Cu2O3 [Fdd2], (010) surface, 14.9 Å film; LDA; VBM depth below vacuum: 7.1 eV
tetragonal Rb$_4$OBr$_2$ [#139], (100) surface plane, 5.4 Å thin film; PBEsol; VBM depth below vacuum: 2.4 eV